Crystal  Case  Theory  Remark  Adsorption-induced vacuum level shift ΔE_vac (relative to the surface without adsorbate) [eV]
α-cristobalite SiO2(101) surface with 4.9 single silanol groups per nm²  adsorbed product of the step B-O-H* + HfCl4 → B-O-HfCl3* + HCl (earlier: BCl3 binds at O-H and loses Cl as HCl, then H2O replaces the grafted group's Cl with OH, releasing HCl (twice)), adsorbate coverage of 0.61 per nm²  r²SCAN on r²SCAN+rVV10 geometries  the product may have lower forms  0.66